crystal; symmetry; case; functional; result
aluminium nitride; P6_3mc; wurtzite structure, in tension along [2-1-10], other stresses relaxed; r²SCAN; "ε_trans along [0001] at ε_axial = +1% -0.2 %; ε_trans along [0001] at ε_axial = +2.5% -0.5 %; ε_trans along [0001] at ε_axial = +5% -1.1 %; ε_trans along [0001] at ε_axial = +7.5% -1.7 %; ε_trans along [0001] at ε_axial = +10% -2.4 %; ε_trans along [0001] at ε_axial = +12.5% -3.3 %"
GaN; P63mc; ordered alloy with Si on 1 of 8 N sites, wurtzite structure, neutral Ga8N7Si cell of symmetry P3m1, in tension along [0001], other stresses relaxed; r²SCAN; "lateral strain normal to both the tensile axis and [2-1-10] at 1% elongation -0.2 %; lateral strain normal to both the tensile axis and [2-1-10] at 2.5% elongation -0.5 %; lateral strain normal to both the tensile axis and [2-1-10] at 5% elongation -0.9 %; lateral strain normal to both the tensile axis and [2-1-10] at 7.5% elongation -1.2 %; lateral strain normal to both the tensile axis and [2-1-10] at 8.8% elongation -1.3 %; lateral strain normal to both the tensile axis and [2-1-10] at 9.6% elongation -1.4 %"
molybdenum; Im-3m; under a constant hydrostatic pressure of 8 GPa, in tension along [100], other stresses relaxed, stress and strain counted from the hydrostatic state; r²SCAN; lateral strain normal to both the tensile axis and [010] at 15% elongation -4.3 %
Si; Fd-3m; ordered alloy with Ge on 1 of 2 Si sites, neutral SiGe cell of symmetry F-43m, in tension along [111], other stresses relaxed; r²SCAN; "ε_trans along [1-10] at ε_axial = +1% -0.1 %; ε_trans along [1-10] at ε_axial = +2.5% -0.3 %; ε_trans along [1-10] at ε_axial = +5% -0.6 %; ε_trans along [1-10] at ε_axial = +7.5% -0.8 %; ε_trans along [1-10] at ε_axial = +10% -1.0 %; ε_trans along [1-10] at ε_axial = +12.5% -1.1 %"